Formula & System & Theory & Remark & γ_surf [J m-2] \\
\hline
m-hafnium oxide (010) surface & 5.2 Å thin film & PBE & doubtful: the cell's symmetry or starting geometry may have kept it from a lower structure & 2.4 \\